DFT results

crystal & symmetry & system & functional & remark & isotropic ²⁹Si hyperfine coupling a [MHz] & axial ²⁹Si hyperfine coupling b (A∥ = a + 2b) [MHz] \\
\hline
elemental silicon & - & substitutional antimony dopant paired with a substitutional gold dopant, charge +1, spin 1/2, about Cs symmetry, nucleus: Si with 4 Si at 2.35 to 2.37 Å, 7.81 Å from the atom with the most spin, mean of 2 alike & hybrid DFT (HSE06) & the ground state is unsure; the isotropic part lacks core polarization & -9.47 & -2.30 \\
4H-SiC & P63mc & Si on C's site next to Ti on Si's site, 4H polytype, charge +3, spin 1/2, on the quasi-cubic site of C and the quasi-cubic site of Si, about Cs symmetry, nucleus: Si with 4 C at 1.85 to 1.92 Å, 2.81 Å from the atom with the most spin, mean of 2 alike & DD-PBE0 on HSE06 geometries & the ground state is unsure; the isotropic part lacks core polarization & -10.8 & -0.38 \\
beta-trisilicon tetranitride & #176 & antisite silicon on the nitrogen sublattice paired with substitutional oxygen on the nitrogen site, charge -1, spin 1/2, on the N site with 3 Si at a mean 1.74 Å and the N site with 3 Si at a mean 1.74 Å, about C1 symmetry, nucleus: Si with 3 Si at 2.17 to 2.19 Å, part of the defect, 2.54 Å from the atom with the most spin & DD-PBE0 on HSE06 geometries & the isotropic part lacks core polarization & -141 & 8.92 \\